DFT results

| compound | method | remark | result |
|---|---|---|---|
| gas-phase reaction Hf(NMe2)3(NEtMe) → HfH(NMe2)3 + MeN=CHMe | ωB97M-V//PBE0-D3(BJ) | not checked against measurements; the saddle lies below the separated products | HTS − H_reactants at 298 K, single step 157.2 kJ mol⁻¹; single-step Gibbs free energy barrier at 298 K and 1 bar 160 kJ mol⁻¹; single-step Gibbs free energy barrier at 500 K and 1 bar 161 kJ mol⁻¹; single-step Gibbs free energy barrier at 700 K and 1 bar 162 kJ mol⁻¹ |
| the reaction cyclo[C(CH3)CH2CH2CHCHCH]* → cyclo[C(CH3)CH2CHCHCHCH]* + H* on Mo(110) | RPBE//rev-vdW-DF2 | - | reaction barrier measured from the adsorbed reactant 0.22 eV; Ea,app (from the gas-phase reactant) -0.52 eV |
| surface reaction CH3C(CH2)C(CH3)CHO_ads → CH3C(CH)C(CH3)CHO_ads + H_ads on single-crystal Ru(10-15) | harmonic transition-state theory on RPBE//rev-vdW-DF2 | - | base-10 logarithm of the forward reaction rate constant in s⁻¹ at 200 °C 4.4; base-10 logarithm of the forward reaction rate constant in s⁻¹ at 300 °C 6.0; base-10 logarithm of the forward reaction rate constant in s⁻¹ at 400 °C 7.1; log10 of the reverse rate constant in s⁻¹ at 300 °C, per site at unit coverages 11.4 |
| Cu atom adsorbed on the surface of a freestanding 1T-HfS2 monolayer | DFT-HSE06 | a carrier spreads over the cell; such sites, shapes and spins missed their lab check | net magnetic moment from spin at q = 0 1 μB; d(Cu–S) to the nearest neighbour at q = 0 2.24 Å; height of the Cu atom above the outermost atomic plane (q = 0) 0.61 Å; Bader charge on Cu (q = 0) 0.47 e |